Simulation summary

Q: What does r2SCAN, from the Fermi surface give for Ti2Mo2AlC3 MAX phase?
A: The average plasma frequency ωp is 2.76 eV.